## CuAgSe4 in No. 13
r²SCAN results
EFG V_zz (Ag): -5.35 ×10²¹ V/m²
EFG asymmetry (Ag): 0.49
EFG V_zz (Cu): -1.87 ×10²¹ V/m²
EFG asymmetry (Cu): 0.79
abs(C_Q) for Cu: 9.93 MHz
max. NQR freq. (Cu): 5.45 MHz

## HfMnMgSe4 in No. 74
r²SCAN results
EFG V_zz (Mg): 0.63 ×10²¹ V/m²
EFG asymmetry (Mg): 0.88
abs(C_Q) for Mg: 3.02 MHz
max. NQR freq. (Mg): 0.814 MHz
EFG V_zz (Mn): 3.09 ×10²¹ V/m²
EFG asymmetry (Mn): 0.07

## CaZrIr in P4/nmm
r²SCAN results
EFG V_zz (Ca): -1.00 ×10²¹ V/m²
EFG asymmetry (Ca): 0.00
abs(C_Q) for Ca: 0.982 MHz
max. NQR freq. (Ca): 0.210 MHz
EFG V_zz (Zr): 5.84 ×10²¹ V/m²
EFG asymmetry (Zr): 0.00

## V2MnRb2O6Cl2 in No. 45
r2SCAN+U results
EFG V_zz (Rb): 2.02 ×10²¹ V/m²
EFG asymmetry (Rb): 0.11
abs(C_Q) for Rb: 6.51 MHz
max. NQR freq. (Rb): 3.26 MHz
EFG V_zz (Mn): -8.37 ×10²¹ V/m²
EFG asymmetry (Mn): 0.36